Crystal  Symmetry  Case  Functional  Remark  Result  measured
barium indium nitride (Ba3InN)  No. 221  (221)-oriented surface  PBE  -  γ_surf 0.27 J/m2  -
CaPbCl4  C2/m  -  vdW-DF-cx  -  net spin moment 0.00 μB per atom  -
LaCoCu intermetallic  No. 187  -  PBE  -  V/N 20.1 Å3/atom  -
cesium sodium palladium germanide (CsNaPd4Ge4)  No. 26  (100)-oriented surface, another cut  r²SCAN  -  γ_surf 0.48 J/m2  -
NC-Si-NH-Si(O)-Cl dimer configuration (ε = −1%)  -  -  Quantum ESPRESSO (PBE, equivalent core)  -  N(1s) core-electron binding energy shift -1.22 eV; Si(2p) core-electron binding energy shift at the left atom 1.36 eV  -
Br/Si3/H at an electron density of 4.5×10¹² cm⁻²  -  -  Ours   (LDA, charged gate)  -  Stark contribution to the band-gap shift 33 meV; gate bias (V_G) 0.0995 V; capacitance-equivalent thickness (CET) 1.55 nm  -
Zn(OH)2  No. 36  -  an optimally tuned hybrid (PBE-based, with a spin-orbit correction)  -  offset of the lowest direct gap above the band gap, calculated with the optimally tuned hybrid 0.04 eV  -
CaNiBi intermetallic  No. 194  -  r2SCAN+rVV10  -  theoretical density 7.20 g/cm3; cohesive energy per atom 3.68 eV per atom; total DOS at the Fermi energy 0.507 per eV per atom  -
K2ZrBr2Cl4  No. 12  -  r2SCAN+rVV10  -  depth of the in-gap state of the self-trapped hole 2.62 eV; E_ST (hole) 0.98 eV; activation energy for hole hopping 0.24 eV  -
MgMoO3  C2/m  -  HSE06 with spin-orbit coupling  -  offset of the lowest direct bandgap above the fundamental bandgap (HSE06 hybrid functional with spin–orbit interaction) 0.06 eV; HSE06 energy gap without minus with spin-orbit interaction -0.01 eV  -
zirconium aluminum carbide (Zr4Al3C6)  No. 160  -  PBE  -  theoretical density 5.32 g/cm3; energy relative to competing phases 23 meV/atom; cohesive energy per atom 6.90 eV per atom; total DOS at the Fermi energy 0.09 per eV per atom  -
neodymium iridium boride (NdIr4B4)  No. 86  (110)-oriented surface  RPBE  -  RPBE-calculated adsorption energy E_ads for CH3 0.36 eV  -
LaTiSbO6  No. 149  -  r²SCAN  -  enthalpy of formation -2.84 eV per atom  -
crystal of CuI grown under hydrogen at 10^0 bar, anion share 0.9 and a temperature of 350 °C, with lithium doping of 10^15.5 per cm³  -  -  VASP (PBEsol with hybrid band edges)  hydrogen from H2 or its compound with the anion, whichever gives it the lower chemical potential  log₁₀ of the valence-band hole concentration in cm⁻³ 19.34; log10 of the number of compensating elementary charges per cm³ 17.98; log10 of the solubility limit in cm⁻³ 21.44; dopant supersaturation -0.734 eV  -
lanthanum scandium silicide (LaScSi)  No. 129  (001)-oriented surface  PBE  -  workfunction 2.42 eV  -
holmium yttrium chloride (HoYCl6)  No. 22  -  r2SCAN+rVV10  -  V/N 30.4 Å3/atom  -
barium lutetium scandium telluride (BaLuScTe4)  No. 62  -  HSE06  -  calculated smallest direct gap 1.19 eV  -
4H-SiC crystal grown at 2000 °C (anion share 1) with Al incorporated at 10^20 cm⁻³  -  -  HSE06 with charged-cell correction  -  acceptor energy level 0.213 eV  -
barium magnesium silicide (BaMg2Si2)  No. 139  (112)-oriented surface  PBE  -  γ_surf 0.73 J/m2  -
sodium samarium telluride (NaSmTe2)  No. 166  point defect H_i  r2SCAN+rVV10, against HSE06's band edges  4f levels left out  energy separation between the deepest defect level and the nearest band edge 0.82 eV; position of the defect's donor level below E_CBM 0.90 eV; H_i acceptor level above the VBM 0.82 eV  -
Tl knocked out of GaSb at +0.3% strain  -  -  PBEsol Born-Oppenheimer dynamics  -  threshold energy for atomic displacement 6.54 eV  -
La3Ir2In2Si2  P-4m2  -  PBEsol  -  enthalpy of formation -0.74 eV per atom  -
CsK2BN2  No. 139  -  r2SCAN+rVV10  -  theoretical density 3.35 g/cm3; energy relative to competing phases -19 meV/atom; cohesive energy per atom 3.70 eV per atom  -
Zr2Mo3Re intermetallic  No. 166  -  PBE  -  net spin moment 0.00 μB per atom  -
zinc platinum fluoride (ZnPtF6)  No. 148  -  r²SCAN  -  theoretical density 6.32 g/cm3; energy relative to competing phases -85 meV/atom; cohesive energy per atom 3.51 eV per atom  density = 6.31 g/cm³ (LiSbF6 type, powder)
cesium thallium indium chloride (CsTl2InCl4)  No. 107  -  r2SCAN+rVV10  -  net spin moment 0.00 μB per atom  -
NdSeF  P4/nmm  -  r²SCAN  -  V/N 19.5 Å3/atom  -
Si: silicon with 3 B added and 1 Si removed, in charge state −1, structure 60b70d  -  -  r²SCAN  -  energy relative to the initial configuration 0.09 eV  -
actinium platinum silicide (AcPt2Si2)  No. 12  (51-1)-oriented surface  r²SCAN  -  γ_surf 1.13 J/m2  -
Si with 7.5×10¹⁴ cm⁻³ Sb at −0.1% strain  -  -  effective-mass theory with HSE06 parameters and dopant level  -  binding energy E_b 34.9 meV; root-mean-square radius √⟨r²⟩ 3.21 nm  -
Ga21In15N36:C (thickness 700 nm, background doping 1e17 cm⁻³)  -  -  drift-diffusion with HSE06 capture coefficients and PBE+U band edges corrected to HSE06  -  open-circuit potential 1.37 V  -
zinc-blende HgSe  F-43m  -  r²SCAN  -  theoretical density 7.86 g/cm3; energy relative to competing phases 5 meV/atom; cohesive energy per atom 1.75 eV per atom; total DOS at the Fermi energy 0.01 per eV per atom  density = 8.266 g/cm³ (tiemannite), cohesive energy = 344 kJ/mol (heats of formation)